Task: estimate the PBEsol result for polar orthorhombic (Pca21) ZrO2 with Ca on 3.12% of the cation sites and compensating vacancies on 1.56% of the O sites ((111) film at +2% biaxial strain, one quasi-random Zr31CaO63 cell, uniform polarization reversal through the tetragonal structure) (remark: the same calculation in r2SCAN+rVV10 missed its lab check; real films switch at far lower fields).
Answer: intrinsic coercive field from the path's steepest slope (forward) 5.7 MV/cm and intrinsic coercive field from the path's steepest slope (backward) 3.4 MV/cm

Q: What does r2SCAN+rVV10 give for o-HfO2:Zr (Pca2₁, 25% of cations) with the dopants filling successive neighbouring cation planes stacked along [100] (stress-free, Hf24Zr8O64 cell, uniform polarization reversal with the polar and spacer layers swapping roles) (remark: this method missed its lab check; another path to the same state is lower; real films switch at far lower fields)?
A: The intrinsic coercive field from the path's steepest slope (forward) is 17.3 MV/cm and the intrinsic coercive field from the path's steepest slope (backward) is 17.4 MV/cm.

Q: What does r2SCAN give for Y- and Ta-codoped o-HfO2 (Pca2₁), Y at 3.12% and Ta at 3.12% of the cation sublattice (stress-free, one quasi-random Hf30YTaO64 cell, uniform polarization reversal through the tetragonal structure) (remark: the same calculation in r2SCAN+rVV10 missed its lab check; real films switch at far lower fields)?
A: The intrinsic coercive field from the path's steepest slope (forward) is 18.0 MV/cm and the intrinsic coercive field from the path's steepest slope (backward) is 17.4 MV/cm.

Q: What does r2SCAN+rVV10 give for polar orthorhombic (Pca21) Hf0.5Zr0.5O2 with Sc on 6.25% of the cation sites and compensating vacancies on 1.56% of the O sites ((001) film at -3% biaxial strain, one quasi-random Hf15Zr15Sc2O63 cell, uniform polarization reversal with oxygen crossing the cation planes, through Pbcm) (remark: this method missed its lab check; real films switch at far lower fields)?
A: The intrinsic coercive field from the path's steepest slope (forward) is 19.3 MV/cm and the intrinsic coercive field from the path's steepest slope (backward) is 18.1 MV/cm.

Task: estimate the PBEsol result for wurtzite GaN with Mg on 12.5% of the cation sites and Zr on 12.5% of the cation sites (stress-free, one quasi-random Ga36Mg6Zr6N48 cell, uniform polarization reversal through the layered hexagonal structure) (remark: the same calculation in r2SCAN+rVV10 missed its lab check; real films switch at far lower fields).
Answer: intrinsic coercive field from the path's steepest slope (forward) 22.9 MV/cm and intrinsic coercive field from the path's steepest slope (backward) 24.0 MV/cm

Q: What does LDA give for polar orthorhombic (Pca21) Hf0.5Zr0.5O2 with Ge on 6.25% of the cation sites ((001) film at -2% biaxial strain, one quasi-random Hf15Zr15Ge2O64 cell, uniform polarization reversal through the tetragonal structure) (remark: the same calculation in r2SCAN+rVV10 missed its lab check; real films switch at far lower fields)?
A: The intrinsic coercive field from the path's steepest slope (forward) is 12.1 MV/cm and the intrinsic coercive field from the path's steepest slope (backward) is 10.6 MV/cm.

Q: What does r2SCAN give for wurtzite AlN with 12.5% Zn on the cation sublattice compensated by V_N on 4.17% of N sites (stress-free, one quasi-random Al42Zn6N46 cell, uniform polarization reversal through the layered hexagonal structure) (remark: the same calculation in r2SCAN+rVV10 missed its lab check; real films switch at far lower fields)?
A: The intrinsic coercive field from the path's steepest slope (forward) is 30.9 MV/cm and the intrinsic coercive field from the path's steepest slope (backward) is 29.6 MV/cm.

Q: What does PBEsol give for In-doped wurtzite Al0.75Sc0.25N with In on 4.17% of cation sites (stress-free, one quasi-random Al34Sc12In2N48 cell, uniform polarization reversal through the layered hexagonal structure) (remark: the same calculation in r2SCAN+rVV10 missed its lab check; real films switch at far lower fields)?
A: The intrinsic coercive field from the path's steepest slope (forward) is 15.7 MV/cm and the intrinsic coercive field from the path's steepest slope (backward) is 14.9 MV/cm.

Q: What does r2SCAN+rVV10 give for vacancy-compensated Zn-doped Pca2₁ ZrO2, Zn on 6.25% of cation sites and vacancies on 3.12% of O sites (stress-free, one quasi-random Zr30Zn2O62 cell, uniform polarization reversal with the polar and spacer layers swapping roles) (remark: this method missed its lab check; real films switch at far lower fields)?
A: The intrinsic coercive field from the path's steepest slope (forward) is 6.8 MV/cm and the intrinsic coercive field from the path's steepest slope (backward) is 2.4 MV/cm.

Q: What does PBEsol give for orthorhombic Pca2₁ Hf0.5Zr0.5O2 ((111) film at -2% biaxial strain, one quasi-random Hf16Zr16O64 cell, uniform polarization reversal through the tetragonal structure) (remark: the same calculation in r2SCAN+rVV10 missed its lab check; real films switch at far lower fields)?
A: The intrinsic coercive field from the path's steepest slope (forward) is 11.3 MV/cm and the intrinsic coercive field from the path's steepest slope (backward) is 12.0 MV/cm.

Task: estimate the r2SCAN result for polar orthorhombic (Pca21) Hf0.5Zr0.5O2 with Gd on 12.5% of the cation sites, Si on 6.25% of the cation sites and compensating vacancies on 3.12% of the O sites (stress-free, one quasi-random Hf13Zr13Gd4Si2O62 cell, uniform polarization reversal with oxygen crossing the cation planes, through Pbcm) (remark: the same calculation in r2SCAN+rVV10 missed its lab check; a more distorted form of the stress-free polar phase is lower; real films switch at far lower fields).
Answer: intrinsic coercive field from the path's steepest slope (forward) 20.6 MV/cm and intrinsic coercive field from the path's steepest slope (backward) 29.4 MV/cm

Task: estimate the r2SCAN result for polar orthorhombic (Pca2_1) ZrO2, Sn on 6.25% of cation sites, uncompensated O vacancies on 3.12% of O sites (stress-free, one quasi-random Zr30Sn2O62 cell, uniform polarization reversal with oxygen crossing the cation planes, through Pbcm) (remark: the same calculation in r2SCAN+rVV10 missed its lab check; real films switch at far lower fields).
Answer: intrinsic coercive field from the path's steepest slope (forward) 12.7 MV/cm and intrinsic coercive field from the path's steepest slope (backward) 12.8 MV/cm

Task: estimate the r2SCAN result for wurtzite GaN with titanium substituted on 18.8% of cation sites and a compensating cation-vacancy concentration of 6.25% of cation sites (stress-free, one quasi-random Ga36Ti9N48 cell, uniform polarization reversal through the layered hexagonal structure) (remark: the same calculation in r2SCAN+rVV10 missed its lab check; real films switch at far lower fields).
Answer: intrinsic coercive field from the path's steepest slope (forward) 30.6 MV/cm and intrinsic coercive field from the path's steepest slope (backward) 18.9 MV/cm

Q: What does r2SCAN give for polar orthorhombic (Pca21) HfO2 with Mg on 6.25% of the cation sites and compensating vacancies on 3.12% of the O sites (stress-free, one quasi-random Hf30Mg2O62 cell, uniform polarization reversal through the tetragonal structure) (remark: the same calculation in r2SCAN+rVV10 missed its lab check; the tetragonal structure is distorted; real films switch at far lower fields)?
A: The intrinsic coercive field from the path's steepest slope (forward) is 14.4 MV/cm and the intrinsic coercive field from the path's steepest slope (backward) is 12.1 MV/cm.

Q: What does r2SCAN+rVV10 give for wurtzite Zn0.67Mg0.33O with tin substituted on 2.08% of cation sites and a compensating cation-vacancy concentration of 2.08% of cation sites (stress-free, one quasi-random Zn30Mg16SnO48 cell, uniform polarization reversal through the layered hexagonal structure) (remark: this method missed its lab check; real films switch at far lower fields)?
A: The intrinsic coercive field from the path's steepest slope (forward) is 4.3 MV/cm and the intrinsic coercive field from the path's steepest slope (backward) is 5.8 MV/cm.

Q: What does PBEsol give for polar orthorhombic (Pca2_1) ZrO2, Sn on 3.12% of cation sites, uncompensated O vacancies on 1.56% of O sites (stress-free, one quasi-random Zr31SnO63 cell, uniform polarization reversal with oxygen crossing the cation planes, through Pbcm) (remark: the same calculation in r2SCAN+rVV10 missed its lab check; real films switch at far lower fields)?
A: The intrinsic coercive field from the path's steepest slope (forward) is 13.4 MV/cm and the intrinsic coercive field from the path's steepest slope (backward) is 13.3 MV/cm.

Task: estimate the r2SCAN+rVV10 result for polar orthorhombic (Pca21) ZrO2 with Ge on 6.25% of the cation sites ((001) film at +1% biaxial strain, one quasi-random Zr30Ge2O64 cell, uniform polarization reversal with oxygen crossing the cation planes, through Pbcm) (remark: this method missed its lab check; real films switch at far lower fields).
Answer: intrinsic coercive field from the path's steepest slope (forward) 18.1 MV/cm and intrinsic coercive field from the path's steepest slope (backward) 18.1 MV/cm

Q: What does r2SCAN give for vacancy-compensated Gd-doped Pca2₁ ZrO2, Gd on 6.25% of cation sites and vacancies on 1.56% of O sites (stress-free, one quasi-random Zr30Gd2O63 cell, uniform polarization reversal with oxygen crossing the cation planes, through Pbcm) (remark: the same calculation in r2SCAN+rVV10 missed its lab check; real films switch at far lower fields)?
A: The intrinsic coercive field from the path's steepest slope (forward) is 16.1 MV/cm and the intrinsic coercive field from the path's steepest slope (backward) is 14.6 MV/cm.

Task: estimate the LDA result for polar orthorhombic (Pca21) Hf0.5Zr0.5O2 with Si on 6.25% of the cation sites ((001) film at -3% biaxial strain, one quasi-random Hf15Zr15Si2O64 cell, uniform polarization reversal with oxygen crossing the cation planes, through Pbcm) (remark: the same calculation in r2SCAN+rVV10 missed its lab check; real films switch at far lower fields).
Answer: intrinsic coercive field from the path's steepest slope (forward) 24.8 MV/cm and intrinsic coercive field from the path's steepest slope (backward) 17.4 MV/cm

Q: What does LDA give for polar orthorhombic (Pca21) HfO2 with Ti on 6.25% of the cation sites ((001) film at -3% biaxial strain, one quasi-random Hf30Ti2O64 cell, uniform polarization reversal with the polar and spacer layers swapping roles) (remark: the same calculation in r2SCAN+rVV10 missed its lab check; real films switch at far lower fields)?
A: The intrinsic coercive field from the path's steepest slope (forward) is 20.9 MV/cm and the intrinsic coercive field from the path's steepest slope (backward) is 20.9 MV/cm.

Q: What does r2SCAN give for wurtzite-structure GaN containing 16.7 at.% zinc and 8.33 at.% tantalum relative to total cations (stress-free, one quasi-random Ga36Zn8Ta4N48 cell, uniform polarization reversal through the layered hexagonal structure) (remark: the same calculation in r2SCAN+rVV10 missed its lab check; real films switch at far lower fields)?
A: The intrinsic coercive field from the path's steepest slope (forward) is 33.6 MV/cm and the intrinsic coercive field from the path's steepest slope (backward) is 33.4 MV/cm.

Task: estimate the r2SCAN result for polar orthorhombic (Pca21) Hf0.5Zr0.5O2 with Ti on 6.25% of the cation sites ((111) film at -1% biaxial strain, one quasi-random Hf15Zr15Ti2O64 cell, uniform polarization reversal through the tetragonal structure) (remark: the same calculation in r2SCAN+rVV10 missed its lab check; real films switch at far lower fields).
Answer: intrinsic coercive field from the path's steepest slope (forward) 12.0 MV/cm and intrinsic coercive field from the path's steepest slope (backward) 11.0 MV/cm

Task: estimate the r2SCAN+rVV10 result for wurtzite-structure GaN containing 25 at.% magnesium and 12.5 at.% niobium relative to total cations (stress-free, one quasi-random Ga30Mg12Nb6N48 cell, uniform polarization reversal through the layered hexagonal structure) (remark: this method missed its lab check; real films switch at far lower fields).
Answer: intrinsic coercive field from the path's steepest slope (forward) 22.0 MV/cm and intrinsic coercive field from the path's steepest slope (backward) 21.1 MV/cm

Task: estimate the PBEsol result for polar orthorhombic HfO2 (S.G. 29, Pca21), 4.69% O site vacancies, uncompensated (stress-free, Hf32O61 cell, uniform polarization reversal with oxygen crossing the cation planes, through Pbcm) (remark: the same calculation in r2SCAN+rVV10 missed its lab check; real films switch at far lower fields).
Answer: intrinsic coercive field from the path's steepest slope (forward) 15.1 MV/cm and intrinsic coercive field from the path's steepest slope (backward) 15.1 MV/cm